Simulation summary

With HSE06 on r2SCAN+rVV10 geometries, we obtain for tetragonal (P42/nmc) ZrO2 with Ge on 6.25% of the cation sites and Sn on 6.25% of the cation sites (stress-free, one quasi-random Zr28Ge2Sn2O64 cell) (remark: the same calculation in r2SCAN+rVV10 missed its lab check) a relative energy with respect to the ferroelectric Pca2_1 phase of -16.2 meV per formula unit. With HSE06 on r2SCAN+rVV10 geometries, we obtain for orthorhombic antipolar HfO2 (space group No. 61, Pbca) containing barium on 6.25% and molybdenum on 6.25% of its cation sites (zero stress, one Hf28Ba2Mo2O64 special quasirandom structure (SQS)) (remark: not checked against measurements) a relative energy with respect to the ferroelectric Pca2_1 phase of 1.4 meV per formula unit. Calculations on Sc,Mo:Hf0.5Zr0.5O2, orthorhombic Pbcn, 12.5% Sc + 6.25% Mo on cation sites (zero stress, one Hf13Zr13Sc4Mo2O64 special quasirandom structure (SQS)) with GGA-PBEsol (remark: not checked against measurements) yield a relative energy with respect to the ferroelectric Pca2_1 phase of 50.2 meV per formula unit. Calculations on tetragonal HfO2:Si,Sn (P42/nmc, 6.25% Si and 6.25% Sn relative to all cations) (zero stress, one Hf28Si2Sn2O64 special quasirandom structure (SQS)) with GGA-PBEsol (remark: the same calculation in r2SCAN+rVV10 missed its lab check; the polar phase is strongly distorted; the tetragonal cell is distorted, and is tetragonal only on average) yield a relative energy with respect to the ferroelectric Pca2_1 phase of -29.6 meV per formula unit. With DFT-LDA, we obtain for antipolar Pbca ZrO2 with a cation-site La fraction of 6.25% and O-site vacancy fractions of 1.56% compensating plus 3.12% uncompensated (zero stress, one Zr30La2O61 special quasirandom structure (SQS)) (remark: not checked against measurements) a relative energy with respect to the ferroelectric Pca2_1 phase of -9.4 meV per formula unit. With GGA-PBEsol, we obtain for m-phase ZrO2 (P21/c) containing lanthanum at 9.38% and vanadium at 9.38% of all cations (zero stress, one Zr26La3V3O64 special quasirandom structure (SQS)) (remark: not checked against measurements; the polar phase is strongly distorted) a relative energy with respect to the ferroelectric Pca2_1 phase of 2.7 meV per formula unit. With HSE06 on r2SCAN+rVV10 geometries, we obtain for non-polar orthorhombic (Pbcn) HfO2 with La on 6.25% of the cation sites and compensating vacancies on 1.56% of the O sites, with the dopants filling adjacent cation planes in turn, normal to the polar phase's b axis (Hf30La2O63 periodic cell, no epitaxial constraint, relaxed lattice) (remark: not checked against measurements) a relative energy with respect to the ferroelectric Pca2_1 phase of 15.2 meV per formula unit. With r²SCAN, we obtain for non-polar orthorhombic (Pbcn) Hf0.5Zr0.5O2 with Se on 3.12% of the anion sites (zero stress, one Hf16Zr16O62Se2 special quasirandom structure (SQS)) (remark: not checked against measurements) a relative energy with respect to the ferroelectric Pca2_1 phase of -3.2 meV per formula unit. Calculations on tetragonal P42/nmc HfO2 in which N replaces 1.56% and F replaces 1.56% of the anions (Hf32O62NF periodic cell, no epitaxial constraint, relaxed lattice) with DFT-LDA (remark: the same calculation in r2SCAN+rVV10 missed its lab check) yield a relative energy with respect to the ferroelectric Pca2_1 phase of 72.6 meV per formula unit. Calculations on tetragonal (P42/nmc) HfO2 with S on 1.56% of the anion sites (Hf32O63S periodic cell, no epitaxial constraint, relaxed lattice) with GGA-PBEsol (remark: the same calculation in r2SCAN+rVV10 missed its lab check; the tetragonal cell is distorted, and is tetragonal only on average) yield a relative energy with respect to the ferroelectric Pca2_1 phase of 70.6 meV per formula unit. With HSE06 on r2SCAN+rVV10 geometries, we obtain for m-phase ZrO2 (P21/c) containing zinc at 6.25% and molybdenum at 6.25% of all cations (zero stress, one Zr28Zn2Mo2O64 special quasirandom structure (SQS)) (remark: not checked against measurements) a relative energy with respect to the ferroelectric Pca2_1 phase of -51.8 meV per formula unit. Calculations on orthorhombic antipolar Hf0.5Zr0.5O2 (space group No. 61, Pbca) containing yttrium on 12.5% and tungsten on 6.25% of its cation sites (zero stress, one Hf13Zr13Y4W2O64 special quasirandom structure (SQS)) with DFT-LDA (remark: not checked against measurements) yield a relative energy with respect to the ferroelectric Pca2_1 phase of -8.9 meV per formula unit. With r²SCAN, we obtain for Mg,Ta:Hf0.5Zr0.5O2, orthorhombic Pbcn, 6.25% Mg + 12.5% Ta on cation sites (zero stress, one Hf13Zr13Ta4Mg2O64 special quasirandom structure (SQS)) (remark: not checked against measurements) a relative energy with respect to the ferroelectric Pca2_1 phase of 15.9 meV per formula unit. With r²SCAN, we obtain for antipolar orthorhombic (Pbca) ZrO2 doped with 12.5 cat.% Tb, charge-compensated by oxygen vacancies on 3.12% of the O sites (zero stress, one Zr28Tb4O62 special quasirandom structure (SQS)) (remark: not checked against measurements; a more distorted form of the stress-free polar phase is lower) a relative energy with respect to the ferroelectric Pca2_1 phase of -13.2 meV per formula unit. Calculations on m-phase ZrO2 (P21/c) containing strontium at 3.12% and tantalum at 6.25% of all cations (zero stress, one Zr29Ta2SrO64 special quasirandom structure (SQS)) with r2SCAN+rVV10 (remark: not checked against measurements) yield a relative energy with respect to the ferroelectric Pca2_1 phase of -29.1 meV per formula unit. With GGA-PBEsol, we obtain for Hf0.5Zr0.5O2:Y,F (P21/c monoclinic) with 3.12% cation-site Y and 1.56% anion-site F (zero stress, one Zr16Hf15YO63F special quasirandom structure (SQS)) (remark: not checked against measurements) a relative energy with respect to the ferroelectric Pca2_1 phase of -53.2 meV per formula unit.